According to HSE06+D3(BJ), Sb incorporated on the Te sublattice (Sb_Te) (site 5 of 5) in Bi4STe5 [P1, no. 1] (1/15 substitution) has a theoretical width of the largest electronic gap close to EF of 0.442 eV and a theoretical electronic gap between occupied and empty levels of 0.000 eV.
At the rVV10 level, P substituting for Te (site 2 of 2) in WMo2Se2Te4 [P-6m2] (1 in 16) shows an energy of substitution of 0.3 eV.
At the LDA level, Lu incorporated on the Pt sublattice (Lu_Pt) in CaF2-type Al2Pt (1/16 substitution) (remark: doubtful: it includes the strain energy of another functional's geometry) shows an energy of substitution of 3.3 eV.
According to r2SCAN, Ru incorporated on the Sr sublattice (Ru_Sr) in cubic perovskite FeSrO3 [Pm-3m, no. 221] (1/8 substitution) has a near-Fermi-level density of states (DOS, window half-width ≈ 0.4 eV) of 0.219 states/eV per atom, a spin polarization P close to the Fermi level of 1.18 %, a cell spin magnetic moment of 32.91 μB and a largest on-site spin moment of 3.553 μB.
According to HSE06, the (100) surface plane of AlCuCr [P4/nmm, no. 129] (film thickness 8.8 Å) has a theoretical energy band gap of 0.0 eV.
At the LDA level, the (100) surface plane of CdPb2SeTe2 [C2/m, no. 12] (film thickness 13.0 Å) shows an EA of 3.9 eV.
According to EAM (force field), the (11-20) surface plane of Mo4W3Ta2 [P-3m1, no. 164] (film thickness 8.9 Å) has a surface energy γ of 2.3 J m⁻².
According to r2SCAN+SOC, the (110) surface plane of Au8Ge [I4/mmm, no. 139] (film thickness 18.5 Å) has a near-Fermi-level density of states (DOS, window half-width ≈ 0.2 eV) of 0.361 states/eV per atom.